Calculated properties

With DFT (r2SCAN), we obtain for N on O's site near the interface of amorphous Al2O3 on amorphous InGa3Zn2O8 (1.8 Å into the amorphous Al2O3 from interface 1, at a site bonded to 2 Al + 1 Ga) (remark: one site in one model; shallow levels aren't counted; includes a wider rearrangement of the stack; a more oxidized form may be more stable) a stable charge state q at E_F = E_V (amorphous InGa3Zn2O8) of 3 e and a stable charge state with the Fermi level at the conduction band minimum of a-InGa3Zn2O8 of -1 e.